r²SCAN gives an O atom (bonded to 1 In and 2 Ga; 3.57 Å from the defect) at an O vacancy holding one H (charge +1; as H on metal; the missing O was bonded to 1 In and 2 Ga; nearest metals Ga at 1.7 Å, In at 2.2 Å, Ga at 2.8 Å, Ga at 3.0 Å and Ga at 3.3 Å) in non-crystalline In-Ga oxide of metal composition In:Ga = 1:5 (remark: such values missed their lab check; a learned potential made the glass; includes a lasting rearrangement of the glass) a quadrupole coupling C_Q of ¹⁷O of 5.56 MHz and a field-gradient asymmetry η of 0.31. LAK on r2SCAN geometries predicts that an O atom (bonded to 4 In; to 3 In without the defect; 2.68 Å from the defect) at interstitial H (charge -1; as a hydroxyl; nearest metals In at 2.5 Å, In at 2.6 Å, In at 2.8 Å, In at 2.8 Å and In at 3.0 Å) in In2O3 in the amorphous phase (remark: such values missed their lab check; a learned potential made the glass; it may ionize in a larger cell; metals trap two of the electrons, and in HSE06 such forms are almost never as stable as charge +1; includes a lasting rearrangement of the glass) has a quadrupole coupling C_Q of ¹⁷O of 2.00 MHz. r²SCAN predicts that an O atom (bonded to 3 In and 1 Ga; 3.45 Å from the defect) at an O vacancy (charge +2; the missing O was bonded to 2 In and 1 Ga; nearest metals In at 1.9 Å, In at 2.3 Å, Ga at 2.6 Å, Ga at 3.1 Å and In at 3.2 Å) in non-crystalline In-Ga oxide of metal composition In:Ga = 1:1 (remark: such values missed their lab check; a learned potential made the glass) has a quadrupole coupling C_Q of ¹⁷O of -2.64 MHz and a field-gradient asymmetry η of 0.32. LAK on r2SCAN geometries predicts that an O atom (bonded to 2 Ga and 1 Zn; 3.71 Å from the defect) at interstitial H (charge -1; as H on metal; nearest metals Ga at 1.7 Å, Ga at 1.9 Å, Ga at 2.7 Å, Ga at 3.3 Å and Ga at 3.4 Å) in non-crystalline Ga-Zn oxide of metal composition Ga:Zn = 5:1 (remark: such values missed their lab check; a learned potential made the glass; usually not the lowest form at this charge) has a quadrupole coupling C_Q of ¹⁷O of 5.38 MHz. LAK on r2SCAN geometries gives an O atom (of a hydroxyl; neighbours Ga at 2.00 Å (which has 4 O), Zn at 2.01 Å (4 O), Ga at 2.19 Å (3 O); H at 1.008 Å; 1.01 Å from the defect) at interstitial H (charge -1; as a hydroxyl; nearest metals Ga at 2.5 Å, Zn at 2.5 Å, Ga at 2.5 Å, Ga at 2.7 Å and Ga at 2.8 Å) in non-crystalline Ga-Zn oxide of metal composition Ga:Zn = 2:1 (remark: such values missed their lab check; a learned potential made the glass; metals trap two of the electrons; the sign means little, as η is near 1) a quadrupole coupling C_Q of ¹⁷O of 4.05 MHz and a field-gradient asymmetry η of 0.99. HSE06 on r2SCAN geometries gives an O atom (bonded to 1 Ga and 2 Zn; 2.89 Å from the defect) at an O vacancy (charge +2; the missing O was bonded to 2 Ga and 1 Zn; nearest metals Zn at 2.6 Å, Ga at 2.9 Å, Ga at 3.0 Å, Zn at 3.1 Å and Zn at 3.2 Å) in amorphous In-Ga-Zn oxide (In:Ga:Zn = 1:1:2) (remark: such values missed their lab check; a learned potential made the glass; includes a lasting rearrangement of the glass; the sign means little, as η is near 1) a quadrupole coupling C_Q of ¹⁷O of 5.46 MHz. LAK on r2SCAN geometries predicts that an O atom (bonded to 2 Ga and 1 Zn; 3.05 Å from the defect) at interstitial H (charge +1; as a hydroxyl; nearest metals Zn at 2.3 Å, Zn at 2.5 Å, Ga at 2.6 Å, Zn at 2.8 Å and Ga at 2.9 Å) in amorphous Ga-Zn oxide (Ga:Zn = 1:2) (remark: such values missed their lab check; a learned potential made the glass; includes a lasting rearrangement of the glass) has a quadrupole coupling C_Q of ¹⁷O of 4.64 MHz. LAK on r2SCAN geometries predicts that an O atom (neighbours Zn at 1.94 Å (which has 4 O), Zn at 2.06 Å (4 O), Zn at 2.07 Å (4 O), In at 2.19 Å (5 O); 1.76 Å from the defect) at an O vacancy holding one H (charge +1; as H on metal; the missing O was bonded to 2 In and 2 Zn; nearest metals Zn at 1.9 Å, In at 2.0 Å, Zn at 2.3 Å, In at 2.4 Å and Zn at 3.3 Å) in non-crystalline In-Zn oxide of metal composition In:Zn = 1:2 (remark: such values missed their lab check; a learned potential made the glass; the sign means little, as η is near 1) has a quadrupole coupling C_Q of ¹⁷O of 2.33 MHz and a field-gradient asymmetry η of 0.88. LAK on r2SCAN geometries predicts that an O atom (bonded to 1 Ga and 2 Zn; 3.10 Å from the defect) at an O vacancy holding two H (charge 0; as two H on metals; the missing O was bonded to 1 Ga and 3 Zn; nearest metals Ga at 1.8 Å, Zn at 2.0 Å, Zn at 2.7 Å, Zn at 2.8 Å and Zn at 3.1 Å) in non-crystalline Ga-Zn oxide of metal composition Ga:Zn = 1:5 (remark: such values missed their lab check; a learned potential made the glass) has a quadrupole coupling C_Q of ¹⁷O of 3.35 MHz. HSE06 on r2SCAN geometries gives an O atom (bonded to 4 In; 2.76 Å from the defect) at an O vacancy with one H 6.8 Å away (charge +1; as H on metal; the missing O was bonded to 2 In, 1 Ga and 1 Zn; the metals nearest to the vacant site are Zn at 1.9 Å, In at 1.9 Å, Ga at 2.3 Å, In at 2.5 Å and In at 3.4 Å) in amorphous In-Ga-Zn oxide (In:Ga:Zn = 3:2:1) (remark: such values missed their lab check; a learned potential made the glass; includes a lasting rearrangement of the glass) a quadrupole coupling C_Q of ¹⁷O of 2.43 MHz. LAK on r2SCAN geometries gives an O atom (bonded to 2 In and 2 Ga; 3.31 Å from the defect) at an O vacancy (charge 0; the missing O was bonded to 2 In and 1 Ga; nearest metals In at 1.6 Å, Ga at 1.8 Å, In at 2.7 Å, Ga at 3.0 Å and Ga at 3.3 Å) in non-crystalline In-Ga oxide of metal composition In:Ga = 1:2 (remark: such values missed their lab check; a learned potential made the glass) a quadrupole coupling C_Q of ¹⁷O of 1.56 MHz. r²SCAN gives an O atom (bonded to 3 In and 1 Ga at 2.03 to 2.31 Å) in non-crystalline In-Ga oxide of metal composition In:Ga = 2:1 (pristine, quenched model 6) (remark: such values missed their lab check; a learned potential made the glass) a quadrupole coupling C_Q of ¹⁷O of 2.19 MHz and a field-gradient asymmetry η of 0.55.